Q: What does B3PW91 give for ordered Sn0.5Si0.5C2N4 (P-43m)?
A: The calculated band gap is 5.77 eV.

Q: What does r2SCAN+rVV10 give for lead at the lithium position (site 1 of 2) in wurtz-kesterite Li2ZnSnS4 (1-in-8 replacement)?
A: The net spin moment of the cell is 1 μB and the largest spin moment on one atom is 0.180 μB.

Q: What does rSCAN give for a sheet of α-MgCl2 (R-3m) (1 layer)?
A: The hole mass (harmonic mean over directions) is 0.981 m_e.

Task: estimate the optB86b-vdW result for Pt5Ni (Cmmm).
Answer: magnetic moment 0.21 μB per atom

Q: What does optB88-vdW give for Y2Pt4Ga3Si (P-4m2)?
A: The density of states within about 0.4 eV of the Fermi level is 0.445 states/eV per atom.

Q: What does DFT-PBEsol give for the (010) surface of Ti2VSi2Ge (Cmmm) (12.8 Å film)?
A: The density of states within about 0.2 eV of the Fermi level is 0.651 states/eV per atom.

Q: What does r2SCAN+SOC give for the (1 0 1) surface plane of Ti3Sb (I4/mcm) (9.3-Å-thick slab)?
A: The work function is 3.65 eV.

Q: What does HISS+SOC give for a (110) slab of Sr2CaMg3 (ca. 9 Å thick, in the ordered crystal's own setting, outermost Ca sites occupied by Na)?
A: The work function is 2.79 eV.

Task: estimate the DFT (r2SCAN) result for tin at the gallium position (site 2 of 3) in Ca2Au3Ga4Al (C222) (1-in-12 replacement).
Answer: lattice constant a 5.902 Å, lattice constant b 5.920 Å, lattice constant c 11.53 Å, mean distance from the doped site to its 8 nearest neighbours 2.871 Å and change in volume per atom 1.441 %

Q: What does DFT-PBEsol give for the (1 0 0) surface plane of nickel monosilicide (Pmmn) (8.8-Å-thick slab)?
A: The surface energy is 1.80 J/m².

Task: estimate the DFT-PBEsol result for TiNiCuZn (F-43m).
Answer: density of states within about 0.4 eV of the Fermi level 0.707 states/eV per atom

Q: What does BEEF-vdW give for a neutral zinc antisite on the lanthanum site (3-fold site) in La2IrAgZn (P-1) (30-atom simulation cell)?
A: The density of states within about 0.4 eV of the Fermi level is 0.667 states/eV per atom.